Calculated properties

Within PET-OMAD-S (machine-learned potential), Nb3WTi2C6 (space group P-3m1) (remark: without LO-TO splitting) is found to have a highest zone-center phonon of 689 cm-1.

Within GGA-PBEsol, InCoSb (space group F-43m) (remark: without LO-TO splitting) is found to have a highest zone-center phonon of 182 cm-1.

Within PET-OMat-S (machine-learned potential), Cs3NbSe2Te2 (space group Fmm2) (remark: without LO-TO splitting) is found to have a highest zone-center phonon of 313 cm-1.

NiCuAl4 (space group C2/m) was studied in MACE-MPA-0 (machine-learned potential) (remark: without LO-TO splitting), where its highest zone-center phonon equals 379 cm-1.

Within PET-OMat-S (machine-learned potential), RhCo2Ni8 (space group C2/m) (remark: without LO-TO splitting) is found to have a highest zone-center phonon of 262 cm-1.

Within MACE-MPA-0 (machine-learned potential), Y3Co2Pb3 (space group C2/m) (remark: without LO-TO splitting) is found to have a highest zone-center phonon of 199 cm-1.

Within PET-MAD-S 1.6 (machine-learned potential), Hg5ZnS4TeSe (space group Pm) (remark: without LO-TO splitting) is found to have a highest zone-center phonon of 266 cm-1.

Within PET-OMat-S (machine-learned potential), RhCu3Al6 (space group P3m1) (remark: without LO-TO splitting) is found to have a highest zone-center phonon of 355 cm-1.